Simulation summary

Formula; Symmetry; Case; Functional; Result; experimental value
Sn2GeSiO8; Pm; -; rigid-ion Morse (force field); cell volume per atom 10.4 Å³ per atom; -
AgPO₃; R3m, rhombohedral; -; DFT-PBE; calculated minimum direct band gap 1.691 eV; -
K₂TaSbO₆; P4/mmm, tetragonal; -; DFT-PBE; "stiffness matrix element C33 362.3 GPa; stiffness matrix element C44 98.72 GPa; Hill-averaged Poisson ratio 0.211; longitudinal wave speed cL in a polycrystal 7.244 km s⁻¹; aggregate shear-wave velocity VS 4.384 km s⁻¹; θD from elastic constants 613.5 K"; -
Si-XII; -; at a pressure of 5 GPa; DFT (LDA); calculated VBM–CBM gap 0.00 eV; Si (phase not stated) at ambient pressure: band gap = 1.17 eV (minimum gap)